DFT results

N occupying the oxygen site in underdense a-InGaZnO4 (ρ = 5.24 g cm⁻³), at an O site originally bonded to Ga at 1.84 Å, Ga at 1.84 Å, Zn at 2.04 Å; DD-PBE0 (remark: a learned potential made the glass; not checked against measurements, and a related check on crystals missed; one site in one model); (+/-) charge transition level below the CBM 1.34 eV; (+/-) charge transition level above the VBM 2.40 eV